DFT results

Cm2O2(SO4) in C2/c | r2SCAN | total moment μ_tot 0.00 μB per formula unit
SrFeAl9 in P63/mmc | r2SCAN | single-crystal elastic constant C11 96.1 GPa | single-crystal elastic constant C12 54.7 GPa | single-crystal elastic constant C13 61.5 GPa | single-crystal elastic constant C33 166 GPa | single-crystal elastic constant C44 64.4 GPa
SrBiSe3 in C2/m | r2SCAN+rVV10 | single-crystal elastic constant C11 46.3 GPa | single-crystal elastic constant C12 20.0 GPa | single-crystal elastic constant C13 17.7 GPa | single-crystal elastic constant C22 100 GPa | single-crystal elastic constant C23 26.0 GPa | single-crystal elastic constant C33 49.5 GPa
Cu2MgSnS4 (copper magnesium tin sulfide) in I-42m | r2SCAN | Mg NQCC (absolute value) 1.03 MHz | highest ν_NQR(Mg) 0.308 MHz | Vzz(Sn) 0.25 ×10²¹ V/m² | EFG asymmetry parameter η at the Sn site 0.00 | Vzz(S) 11.7 ×10²¹ V/m² | EFG asymmetry parameter η at the S site 0.16